Calculated properties

- NbGe2 (space group P6422), W substituting for Nb, 1 in 9: GGA-PBEsol near-Fermi-level density of states (DOS, window half-width ≈ 0.4 eV) 0.358 states/eV per atom
- Np2NSb (space group R-3m, no. 166): LDA (remark: doubtful: it relaxed to a cell whose proportions differ from the given one's by over 8%) near-Fermi-level density of states (DOS, window half-width ≈ 0.4 eV) 2.364 states/eV per atom, spin polarisation in the vicinity of the Fermi level 58.82 %, highest spin moment of any atom 2.326 Bohr magnetons
- YNiGa (space group Pnma): r²SCAN near-Fermi-level density of states (DOS, window half-width ≈ 0.4 eV) 0.646 states/eV per atom
- Ti6N (space group P-31m, no. 162), C replacing N (CN), 1 in 4: HSE near-Fermi-level density of states (DOS, window half-width ≈ 0.4 eV) 0.451 states/eV per atom